Compound  System  Theory  Remark  Energy of the final state relative to the neutral passivated site alone and H2 in the gas [eV]
N dangling bond bonded to two Al and one Ga, close to the interface of Si$_{3}$N$_{4}$ on polar Al$_{0.25}$Ga$_{0.75}$N faces  0.8 Å into the Al0.25Ga0.75N from interface 2, the N face, (000-1), of Al0.25Ga0.75N against Si3N4, total charge 0, reaction: N-H + H′2 → N-H′ + HH′  r2SCAN+rVV10  one path at one site in one model; an end point may not be fully relaxed; the path dips below its end; not checked against measurements  0.24